Simulation summary

Task: estimate the HSE06-D3(BJ)//r2SCAN+rVV10 result for the reaction Si2H6(g) → SiH3* + SiH3* (dissociative adsorption) at two top atoms that surface each other across a trough (bare Si and bare Si) on H-covered Si(110) surface, apart from the reacting sites (periodic surface cell, 1.25 nm²) (remark: not checked against measurements).
Answer: reactant adsorption energy (negative if bound) -0.44 eV and energy of the product relative to the separated reactants -2.62 eV

Task: estimate the HSE06-D3(BJ)//r2SCAN+rVV10 result for the etch step (*O)3Si(NH2) + HCl(g) → (*O)2SiCl(NH2) + *OH (HCl breaking the Si-O back bond) on α-cristobalite SiO2(101) with 4.9 single silanols per nm² (1.63 nm² cell) (remark: not checked against measurements).
Answer: E$_{ads}$ of the reactant (negative if bound) -0.40 eV, E(product) − E(separated reactants) 1.00 eV and product energy relative to the separated reactants at the best site found 0.07 eV